Computed values

Formula  Case  Method  Remark  Result
surface reaction RhH(PF₃)₄(a) → RhH(PF₃)₃(a) + PF₃(a) on Si-terminated MnP-structured RhSi(011) (axes b < a < c)  -  harmonic transition-state theory on RPBE//rev-vdW-DF2  the reactant is unbound in this method, so this means little  decadic logarithm of the forward rate coefficient in s⁻¹ at 200 °C 1.3; decadic logarithm of the forward rate coefficient in s⁻¹ at 300 °C 3.2; decadic logarithm of the forward rate coefficient in s⁻¹ at 400 °C 4.6
amorphous SiO₂ with a surface Si-CH₃ density of 4.1 nm⁻²  Zr atom (in a molecule with no bond to the surface; bonded to 4 N) of intact adsorbed Zr(NEtMe)4, θ = 0.69 nm⁻²  r²SCAN ΔSCF on r²SCAN+rVV10 geometries  its lab check passed, but had no case like this; one small patch, and a learned potential made the glass; its calibration, in a metal, may not carry over; less sure for a transition metal in a compound  Zr 3d5/2 BE (vs. E_vac of the adsorbate-free surface, one-point calibration to experiment) 184.51 eV
a-InGaZnO₄ obtained at a quenching rate of 270 K ps⁻¹  In atom (bonded to 5 O at 2.09 to 2.23 Å), pristine structure from quench run 3  HSE06 on r²SCAN geometries  such values missed their lab check, which had only other elements; a learned potential made the glass  ¹¹⁵In NMR quadrupolar coupling parameter C_Q 245 MHz
initially bare β-Si3N4(10-10), after replacing 2 N by 3 O at 4.5 places per nm²  1.32 nm² cell  RPBE//r²SCAN+rVV10  a rebuilt layer, which a real surface needn't reach; the slab may be too thin  change in vacuum level on surface modification, aligned to the potential in the slab interior -0.78 eV